First-principles data

[ωB97M-V//ωB97X-D3(BJ)] gas-phase dissociation BMe2(Me-amd)⁻ → BMe2 + Me-amd⁻, Me-amd: N,N'-dimethylacetamidinato (remark: not checked against measurements; the ion is at best metastable; a dipole-bound anion wouldn't show in this basis): dissociation energy D_0 = 2.75 eV
[ωB97M-V//ωB97X-D3(BJ)] gas-phase dissociation Mn(OH)(hfac)⁺ → Mn(hfac) + OH⁺, hfac: hexafluoroacetylacetonato (remark: not checked against measurements): dissociation energy D_0 = 8.65 eV
[ωB97M-V//ωB97X-D3(BJ)] gas-phase dissociation Zr(NMe2)3(O2CH)⁻ → Zr(NMe2)2(O2CH) + NMe2⁻ (remark: not checked against measurements; the ion is at best metastable): dissociation energy D_0 = 3.15 eV
[ωB97M-V//ωB97X-D3(BJ)] unimolecular decomposition of isolated ZrCl3(NiPr2)⁺ to Cl and a rearranged ZrCl2(NiPr2)⁺ ion (remark: not checked against measurements): dissociation energy D_0 = 3.13 eV
[ωB97M-V//ωB97X-D3(BJ)] gas-phase dissociation PMe2(NiPr2)⁺ → PMe2 + NiPr2⁺ (rearranged) (remark: not checked against measurements): dissociation energy D_0 = 0.52 eV
[ωB97M-V//ωB97X-D3(BJ)] the gas-phase dissociation Fe(chd)(CO)3⁺ → Fe(CO)3⁺ + chd, chd: 1,3-cyclohexadiene (remark: not checked against measurements; far from the other functionals; the double hybrid and the other functionals disagree): dissociation energy D_0 = 1.90 eV
[ωB97M-V//ωB97X-D3(BJ)] the gas-phase dissociation ScCl3(py)⁺ → ScCl2(py)⁺ + Cl, py: pyridine (remark: not checked against measurements): dissociation energy D_0 = 1.26 eV
[ωB97M-V//ωB97X-D3(BJ)] the gas-phase dissociation Si(NMe2)(OEt)⁺ → Si(OEt) + NMe2⁺ (rearranged) (remark: not checked against measurements): dissociation energy D_0 = 1.74 eV
[ωB97M-V//ωB97X-D3(BJ)] gas-phase dissociation TeCl(NMe2)⁺ → TeCl + NMe2⁺ (rearranged) (remark: not checked against measurements; the ion is at best metastable): dissociation energy D_0 = -0.21 eV
[ωB97M-V//ωB97X-D3(BJ)] gas-phase dissociation CrO2(OH)(OiPr)⁻ → CrO(OH)(OiPr) + O⁻ (remark: not checked against measurements; the double hybrid and the other functionals disagree): dissociation energy D_0 = 5.40 eV
[ωB97M-V//ωB97X-D3(BJ)] gas-phase dissociation Pt(NH2)(acac)⁻ → Pt(acac) + NH2⁻, acac: acetylacetonato (remark: not checked against measurements): dissociation energy D_0 = 3.94 eV
[ωB97M-V//ωB97X-D3(BJ)] gas-phase dissociation SiMe3(hfac)⁻ → SiMe2(hfac) + CH3⁻, hfac: hexafluoroacetylacetonato (remark: not checked against measurements): dissociation energy D_0 = 3.07 eV
[ωB97M-V//ωB97X-D3(BJ)] gas-phase reaction Co(OAc)3⁻ → Co(OAc)2 + OAc⁻ (remark: not checked against measurements): dissociation energy D_0 = 2.19 eV
[ωB97M-V//ωB97X-D3(BJ)] gas-phase fragmentation of the ZrCl3(NiPr2)⁻ anion to ZrCl2(NiPr2)⁻ and atomic chlorine (remark: not checked against measurements): dissociation energy D_0 = 5.36 eV
[ωB97M-V//ωB97X-D3(BJ)] gas-phase dissociation MnEt(CO)5⁺ → Mn(CO)5⁺ + C2H5 (remark: not checked against measurements; the double hybrid and the other functionals disagree): dissociation energy D_0 = 1.09 eV
[ωB97M-V//ωB97X-D3(BJ)] the gas-phase dissociation Mo(PMe3)2⁻ → Mo(PMe3)⁻ (as loosely held pieces) + PMe3 (remark: not checked against measurements; a ground state's spin is unsure; more diffuse functions might bind the anion more; the ion is at best metastable): dissociation energy D_0 = 0.27 eV